Q: What does HSE06 ΔSCF on r2SCAN+rVV10 geometries give for a Cl atom (in Cl2HHf; bonded to Hf; one of 2 alike) of the adsorbed product of the step O-HfCl3* + H2 → O-HfHCl2* + HCl (earlier: HfCl4 binds at O-H and loses Cl as HCl) on silanol-terminated SiO2 (α-cristobalite, (101) face) with 4.9 single ≡Si–OH sites per nm² (coverage 0.61 per nm²) (remark: its lab check passed, but had no case like this; the product may have lower forms)?
A: The Cl 2p3/2 XPS binding energy referred to the vacuum level of the surface before adsorption and calibrated to a single measured peak is 204.64 eV.

Q: What does HSE06 ΔSCF on r2SCAN+rVV10 geometries give for a surface Cl atom (bonded to Hf of the adsorbate; 3.2 Å above the adsorbate-free surface's top heavy atom) beside reacted HfI4 (split into ClHfI3 (with Cl from the slab, with no bond to the surface) and I (on Si)) on silicon (100) surface in the 2×1 reconstruction with one chlorine atom bonded to each dimer atom (coverage 0.85 per nm²) (remark: its lab check passed, but had no case like this; other products may be lower)?
A: The Cl 2p3/2 XPS binding energy referred to the vacuum level of the surface before adsorption and calibrated to a single measured peak is 204.81 eV.

Q: What does r2SCAN ΔSCF on r2SCAN+rVV10 geometries give for a Cl atom (bonded to Si; one of 2 alike) of intact adsorbed SiCl2 on clean (110) surface of RuAl (coverage 1.00 per nm²) (remark: its lab check passed, but had no case like this; at best metastable, as a reacted form is lower)?
A: The Fermi-referenced Cl 2p3/2 XPS binding energy calibrated to a single measured peak is 198.43 eV.

Q: What does PBEsol ΔSCF on r2SCAN+rVV10 geometries give for a Cl atom (bonded to 3 Ir of the surface) of reacted Si2Cl6 (split into Cl2Si (on Ir), Cl3Si (on Ir) and Cl (on Ir)) on bare (111)-oriented iridium surface (coverage 0.98 per nm²) (remark: its lab check passed, but had no case like this; other products may be lower)?
A: The Fermi-referenced Cl 2p3/2 XPS binding energy calibrated to a single measured peak is 198.85 eV.

Task: estimate the PBEsol ΔSCF on r2SCAN+rVV10 geometries result for a Cl atom (bonded to Al of the surface; accepting 4 H bonds from N) of reacted SiCl4 (split into Cl3H2NSi (with NH2 from the slab, with no bond to the surface) and Cl (on Al)) on AlN(0001) with its top Al layer fully capped by NH2 and NH3 in a 3:1 ratio (coverage 1.00 per nm²) (remark: its lab check passed, but had no case like this; the slab has an unscreened polarization field; the slab's own field lowers the top's lines by roughly 0.55 eV against the substrate's; other products may be lower).
Answer: Cl 2p3/2 XPS binding energy referred to the vacuum level of the surface before adsorption and calibrated to a single measured peak 202.98 eV

Q: What does PBEsol ΔSCF on r2SCAN+rVV10 geometries give for a Cl atom (bonded to Si of the surface; Cl-surface Si 2.12 Å) of reacted GeCl4 (split into Cl3Ge (on Ni and Si) and Cl (on Si)) on pristine NiSi(010) in the Pnma setting with b as the smallest lattice parameter (coverage 0.89 per nm²) (remark: its lab check passed, but had no case like this; the thin slab distorts; the surface is metastable, as it has a lower form; other products may be lower)?
A: The Fermi-referenced Cl 2p3/2 XPS binding energy calibrated to a single measured peak is 198.66 eV.

Q: What does PBEsol ΔSCF on r2SCAN+rVV10 geometries give for a Cl atom (bonded to Ta; Cl-Ta 2.33 Å) of intact adsorbed TaCl5 on am-Al2O3 with a surface F concentration of 7.2 at./nm² (coverage 0.90 per nm²) (remark: its lab check passed, but had no case like this; one small patch, and a learned potential made the glass; the surface is metastable, as it has a lower form; a bond of the surface opens)?
A: The Cl 2p3/2 XPS binding energy referred to the vacuum level of the surface before adsorption and calibrated to a single measured peak is 204.75 eV.

Q: What does HSE06 ΔSCF on r2SCAN+rVV10 geometries give for a Cl atom (bonded to F) of gaseous chlorine monofluoride (ClF) (isolated molecule)?
A: The Cl 2p3/2 binding energy (referenced to the vacuum level, calibrated to one measured line) is 209.42 eV and the Cl 2p3/2 core-level shift with respect to H-bound Cl in gaseous HCl is 2.03 eV.

Task: estimate the PBEsol ΔSCF on r2SCAN+rVV10 geometries result for a Cl atom (bonded to 3 Rh of the surface; one of 4 alike) of reacted GeCl4 (split into Ge (on Rh) and 4 × Cl (on Rh)) on bare (111)-oriented rhodium surface (coverage 1.01 per nm²) (remark: its lab check passed, but had no case like this; other products may be lower).
Answer: Fermi-referenced Cl 2p3/2 XPS binding energy calibrated to a single measured peak 198.73 eV

Task: estimate the r2SCAN ΔSCF on r2SCAN+rVV10 geometries result for a Cl atom (in Cl3Hf; bonded to Hf; accepting an H bond from N; one of 3 alike) of the adsorbed product of the step N-H* + HfCl4 → N-HfCl3* + HCl on NH-terminated TiN(111) (1 ML of NH on the sites of the next N layer) (coverage 1.08 per nm²) (remark: its lab check passed, but had no case like this; an idealized termination; the product may have lower forms).
Answer: Fermi-referenced Cl 2p3/2 XPS binding energy calibrated to a single measured peak 198.58 eV

Q: What does RPBE ΔSCF on r2SCAN+rVV10 geometries give for a Cl atom (in CH3Cl2Si; bonded to Si, and to Cu of the surface) of reacted SiMeCl3 (split into CH3Cl2Si (on Cu) and Cl (on Cu)) on bare (111)-oriented copper surface (coverage 1.14 per nm²) (remark: its lab check passed, but had no case like this; other products may be lower)?
A: The Fermi-referenced Cl 2p3/2 XPS binding energy calibrated to a single measured peak is 199.00 eV.

Q: What does PBEsol ΔSCF on r2SCAN+rVV10 geometries give for a Cl atom (in Cl3Hf; bonded to Hf; one of 2 alike) of the adsorbed product of the step O-H* + HfCl4 → O-HfCl3* + HCl on OH-terminated m-HfO2(001) (7.6 bridging OH nm⁻²) (coverage 0.95 per nm²) (remark: its lab check passed, but had no case like this; the product may have lower forms)?
A: The Cl 2p3/2 XPS binding energy referred to the vacuum level of the surface before adsorption and calibrated to a single measured peak is 203.36 eV.

Task: estimate the r2SCAN ΔSCF on r2SCAN+rVV10 geometries result for a Cl atom (in BCl2; bonded to B) of reacted BCl3 (split into BCl2 (on Mo and O) and Cl (on Mo)) on half-monolayer (2×1) phase of O in triply coordinated sites on Mo(110) (coverage 0.89 per nm²) (remark: its lab check passed, but had no case like this; other products may be lower).
Answer: Fermi-referenced Cl 2p3/2 XPS binding energy calibrated to a single measured peak 200.35 eV

Task: estimate the PBEsol ΔSCF on r2SCAN+rVV10 geometries result for a Cl atom (bonded to P of the surface) of reacted Cl2 (split into Cl (on In) and Cl (on P)) on clean (110) surface of InP (coverage 0.68 per nm²) (remark: its lab check passed, but had no case like this; other products may be lower).
Answer: Cl 2p3/2 XPS binding energy referred to the vacuum level of the surface before adsorption and calibrated to a single measured peak 204.22 eV

Q: What does r2SCAN ΔSCF on r2SCAN+rVV10 geometries give for a Cl atom (bonded to Si, and to Zn of the surface) of intact adsorbed SiCl4 on pristine surface of amorphous InGaZnO4 (coverage 0.86 per nm²) (remark: its lab check passed, but had no case like this; one small patch, and a learned potential made the glass; at best metastable, as a reacted form is lower)?
A: The Cl 2p3/2 XPS binding energy referred to the vacuum level of the surface before adsorption and calibrated to a single measured peak is 205.59 eV.

Task: estimate the PBEsol ΔSCF on r2SCAN+rVV10 geometries result for a Cl atom (bonded to Hf, and to Al of the surface; one of 4 alike) of intact adsorbed HfCl4 on bare NiAl(110) (coverage 1.08 per nm²) (remark: its lab check passed, but had no case like this).
Answer: Fermi-referenced Cl 2p3/2 XPS binding energy calibrated to a single measured peak 198.82 eV

Q: What does PBEsol ΔSCF on r2SCAN geometries give for an added Cl atom (bonded to 2 W at 2.38 to 2.41 Å and 1 Al at 2.55 Å; 1.8 Å into the amorphous Al2O3 from the electrode's outer plane) at Cl on O's site (1.8 Å into the amorphous Al2O3 from the electrode's outer plane) in a stack of amorphous Al2O3 between W(110) electrodes with 6.2 more O per nm² (remark: atoms' shifts narrowly missed their lab check; one small model of the interface; the stack has a lower, rebuilt form; includes a wider rearrangement of the stack; atoms move off their sites; the oxide's binding energies are probably too high)?
A: The XPS binding energy of Cl 2p3/2 with respect to the Fermi level, calibrated to a single experimental line is 199.70 eV.

Task: estimate the PBEsol ΔSCF on r2SCAN+rVV10 geometries result for a Cl atom (bonded to 3 Ru of the surface) of reacted SOCl2 (split into OS (on Ru) and 2 × Cl (on Ru)) on Ru(0001), with a quarter layer of O in hcp hollows (2×2) (coverage 0.99 per nm²) (remark: other products may be lower).
Answer: Fermi-referenced Cl 2p3/2 XPS binding energy calibrated to a single measured peak 198.57 eV

Q: What does HSE06 ΔSCF on r2SCAN+rVV10 geometries give for a Cl atom (bonded to Hf; one of 4 alike) of intact adsorbed HfCl4 on amorphous Si3N4 slab terminated by NH2 (4.3 nm⁻²) and NH (4.3 nm⁻²) (coverage 0.86 per nm²) (remark: its lab check passed, but had no case like this; one small patch, and a learned potential made the glass; the surface is metastable, as it has a lower form)?
A: The Cl 2p3/2 XPS binding energy referred to the vacuum level of the surface before adsorption and calibrated to a single measured peak is 202.37 eV.

Q: What does RPBE ΔSCF on r2SCAN+rVV10 geometries give for a Cl atom (bonded to Si, and to W of the surface) of intact adsorbed SiMe3Cl on bare (110)-oriented tungsten surface (coverage 0.88 per nm²) (remark: its lab check passed, but had no case like this; at best metastable, as a reacted form is lower)?
A: The Fermi-referenced Cl 2p3/2 XPS binding energy calibrated to a single measured peak is 199.94 eV.